{"compound": "Hf₃V₂C₃N₂", "space_group": "I4/mmm, #139", "method": "PBEsol", "remark": "without LO-TO splitting", "ω_max(Γ) [1/cm]": 725}
{"compound": "GdOH", "space_group": "R-3m", "method": "GAM", "remark": "without LO-TO splitting", "ω_max(Γ) [1/cm]": 989}
{"compound": "ordered PbS₀.₂₅Se₀.₇₅", "space_group": "C2/m, #12", "method": "MACE-MPA-0 (machine-learned potential)", "remark": "without LO-TO splitting", "ω_max(Γ) [1/cm]": 173}
{"compound": "Ag₂PbS₃", "space_group": "Cc, #9", "method": "PET-OMat-S (machine-learned potential)", "remark": "without LO-TO splitting", "ω_max(Γ) [1/cm]": 267}
{"compound": "PuB₁₂", "space_group": "Fm-3m, #225", "method": "PBEsol+D3(BJ)-ATM", "remark": "without LO-TO splitting", "ω_max(Γ) [1/cm]": 1079}
{"compound": "ZrRhPdPt", "space_group": "Pmmm, #47", "method": "PET-OMat-S (machine-learned potential)", "remark": "without LO-TO splitting", "ω_max(Γ) [1/cm]": 195}
{"compound": "C₃H₅As₃O₈", "space_group": "Cmc2₁, #36", "method": "rVV10", "remark": "without LO-TO splitting", "ω_max(Γ) [1/cm]": 3119}
{"compound": "AuZn2Sn", "space_group": "P4/mmm", "method": "LDA", "remark": "without LO-TO splitting", "ω_max(Γ) [1/cm]": 162}
{"compound": "MnPt₇", "space_group": "I4/mmm, #139", "method": "PET-OMat-S (machine-learned potential)", "remark": "without LO-TO splitting", "ω_max(Γ) [1/cm]": 198}
{"compound": "Nb₆Mg₃Ag", "space_group": "Amm2, #38", "method": "PET-OMat-S (machine-learned potential)", "remark": "without LO-TO splitting", "ω_max(Γ) [1/cm]": 279}
{"compound": "Pt2Co3", "space_group": "P-3m1", "method": "SevenNet-0 (machine-learned potential)", "remark": "without LO-TO splitting", "ω_max(Γ) [1/cm]": 237}
{"compound": "C₁₃H₆F₄O₄Se", "space_group": "P2₁2₁2₁, #19", "method": "HSE06+D3(BJ)", "remark": "without LO-TO splitting", "ω_max(Γ) [1/cm]": 3271}
{"compound": "HfZr₄C₄P", "space_group": "I4/mmm, #139", "method": "SevenNet-l3i5 (machine-learned potential)", "remark": "without LO-TO splitting", "ω_max(Γ) [1/cm]": 605}
{"compound": "MgAl2PbO6", "space_group": "R3", "method": "optPBE-vdW", "remark": "without LO-TO splitting", "ω_max(Γ) [1/cm]": 665}
{"compound": "YAuTe₂", "space_group": "R-3m, #166", "method": "PET-MAD-S 1.6 (machine-learned potential)", "remark": "without LO-TO splitting", "ω_max(Γ) [1/cm]": 151}
{"compound": "LaCuF₆", "space_group": "R-3, #148", "method": "SevenNet-l3i5 (machine-learned potential)", "remark": "doubtful: it relaxed to a cell whose proportions differ from the given one's by over 8%; without LO-TO splitting", "ω_max(Γ) [1/cm]": 559}
{"compound": "Cr₅Co", "space_group": "Cmmm, #65", "method": "MEAM (force field)", "remark": "without LO-TO splitting", "ω_max(Γ) [1/cm]": 258}
{"compound": "MnNi₆", "space_group": "C2/m, #12", "method": "MEAM (force field)", "remark": "without LO-TO splitting", "ω_max(Γ) [1/cm]": 283}
{"compound": "Cu4GeTe5", "space_group": "R-3m", "method": "PET-OMat-S (machine-learned potential)", "remark": "without LO-TO splitting", "ω_max(Γ) [1/cm]": 154}
{"compound": "BaLuCuTe3", "space_group": "Cmcm", "method": "PET-OMAD-S (machine-learned potential)", "remark": "without LO-TO splitting", "ω_max(Γ) [1/cm]": 149}
{"compound": "B2 PuSe", "method": "PBEsol", "remark": "without LO-TO splitting", "ω_max(Γ) [1/cm]": 122}
{"compound": "Sr₄Au₃Sb", "space_group": "I4/mmm, #139", "method": "PBEsol", "remark": "without LO-TO splitting", "ω_max(Γ) [1/cm]": 149}
{"compound": "NbW₆Mo", "space_group": "P4/mmm, #123", "method": "SevenNet-l3i5 (machine-learned potential)", "remark": "without LO-TO splitting", "ω_max(Γ) [1/cm]": 197}
{"compound": "HfSiSe", "space_group": "P4/nmm, #129", "method": "PET-OMat-S (machine-learned potential)", "remark": "without LO-TO splitting", "ω_max(Γ) [1/cm]": 327}